1. As diffusion along the Σ9 (221)[1-10] symmetric tilt grain boundary in fcc Cu: GGA-PBEsol (remark: the same calculation in r2SCAN missed its lab check) energy of the segregated solute minus that at its most stable site in bulk Cu -0.41 eV